- tetragonal intermetallic Co$_{8}$In (#139), (001) face, 7.1 Å thick layer: HSE (remark: doubtful: it includes the strain energy of another functional's geometry) surface formation energy 1.46 J/m2
- BaSi4O9 (P-6c2), Zn substituting for Si (6-fold site), 1 in 8: r²SCAN lattice parameter a 6.569 Å, lattice parameter c 9.691 Å, mean dopant–neighbour distance over the 6 closest atoms 1.992 Å, lattice volume change on a per-atom basis 5.201 %
- 15R-SiC, substitutional vanadium impurity at the silicon site (site 5 of 5), 1/35 substitution: MACE-MPA-0 (machine-learned potential) (remark: doubtful: the cell isn't fully relaxed) substitutional energy 2.22 eV
- CoSnF6 (R-3), (10-10) surface, 7.6 Å film: GGA-PBEsol valence band maximum below the vacuum level 6.41 eV
- cubic intermetallic MgScAu$_{2}$ (#225), (110) face, 7.0 Å thick layer: GGA-PBEsol electronic DOS in a window of about ±0.2 eV centered on the Fermi energy 0.554 states/eV per atom
- hexagonal intermetallic Co$_{4}$Fe$_{3}$Ni (#187): GGA-PBEsol density 9.013 g cm⁻³, average nearest-neighbour interatomic distance 2.458 Å, lattice parameter a 4.930 Å, lattice parameter c 4.043 Å, average distance from Ni to its 12 nearest neighbors 2.468 Å, average distance from Fe to its 12 nearest neighbors 2.469 Å
- In3GaP3Sb (Amm2): GGA-PBEsol G$_{H}$ 31.56 GPa, E$_{Hill}$ 81.04 GPa, ν$_{H}$ 0.284, Vickers hardness (empirical model) 4.766 GPa, longitudinal wave velocity of the polycrystalline aggregate 4.571 km s⁻¹, transverse sound velocity v$_{t}$ of the polycrystalline aggregate 2.512 km s⁻¹
- monoclinic Cl2 I4 Rb2 Tc1 (#12), (110) face, 12.2 Å thick layer: HSE (remark: doubtful: the run may have ended in a false, metastable or unconverged electronic or spin state) electronic DOS in a window of about ±0.2 eV centered on the Fermi energy 0.458 states/eV per atom
- Zr2Ni2In (Cmmm), (110) surface, 11.3 Å film: WC (remark: doubtful: it includes the strain energy of another functional's geometry) surface formation energy 2.21 J/m2
- monoclinic intermetallic LaPd$_{2}$Sn$_{2}$ (#12), (100) face, 8.4 Å thick layer: GGA-PBEsol work function φ 4.12 eV
- hexagonal intermetallic Ti$_{3}$Co$_{2}$Al$_{3}$ (#189): GGA-PBEsol minimum optical phonon frequency ω$_{min}$ at the Γ point (imaginary modes negative) 161.8 cm⁻¹
- orthorhombic Ge1 Mg2 O4 (#70), (001) face, 8.1 Å thick layer: HSE valence band maximum below the vacuum level 7.73 eV
- tetragonal intermetallic Au$_{2}$Sn (#139): HSE (remark: doubtful: it includes the strain energy of another functional's geometry) heat of formation -0.07 eV per atom
- trigonal B1 In1 P1 Sb1 (#156): GGA-PBEsol compression modulus 77 GPa
- monoclinic Ba4 Ge1 I2 Te1 (#10): r²SCAN compression modulus 22 GPa
- hexagonal hafnium selenide (Hf$_{2}$Se) (#194), (10-10) face, 11.8 Å thick layer: optB88-vdW electronic DOS in a window of about ±0.2 eV centered on the Fermi energy 0.748 states/eV per atom
- hexagonal zinc telluride (ZnTe) (#181), substitutional platinum impurity at the zinc site (PtZn), 1/12 substitution: HSE (remark: doubtful: it includes the strain energy of another functional's geometry) substitutional energy 1.25 eV
- Ag2CuSiS4 (I-4), Co substituting for Cu, 1 in 4: r²SCAN electronic DOS in a window of about ±0.4 eV centered on the Fermi energy 0.481 states/eV per atom, spin polarisation in the vicinity of the Fermi level 8.83 %, total magnetic moment per cell 2.342 Bohr magnetons, largest atomic spin magnetic moment 2.247 Bohr magnetons
- BaHfP2 (C2/m): HSE calculated VBM–CBM gap 0.00 eV
- rhombohedral hafnium titanium nitride (Hf$_{4}$Ti$_{3}$N$_{7}$) (#160), substitutional carbon impurity at the nitrogen site (CN) (site 5 of 7), 4.76% C doping: r²SCAN lattice parameter a 3.136 Å, lattice parameter c 53.21 Å, mean dopant–neighbour distance over the 6 closest atoms 2.225 Å, lattice volume change on a per-atom basis 0.451 %
- monoclinic Ba1 Co1 O8 Te2 (#12), (100) face, 8.4 Å thick layer: HISS net spin moment 0.25 Bohr magnetons per atom
- tetragonal titanium copper germanide (TiCu$_{2}$Ge) (#123), neutral copper-on-titanium antisite (CuTi), 32-atom cell, μ$_{i}$ = μ$_{i}$(pure element): GGA-PBEsol E$_{form}$ 1.72 eV
- rhombohedral Bi1 In2 O6 Sb1 (#146): MACE-MPA-0 (machine-learned potential) heat of formation -1.53 eV per atom
- tetragonal intermetallic MnPt$_{2}$Al (#123), (110) face, 8.0 Å thick layer: PBEsol+SOC (remark: not the ground state) surface formation energy 1.85 J/m2